First-principles data

Compound, Space group, Case, Functional, Atomic volume [Å3/atom]
ZrHfY4N6, C2/m, -, PBEsol, 13.2
Sn2Be2PAs3, C2, +3% biaxial strain parallel to (001), rMS-RPBEl, 22.9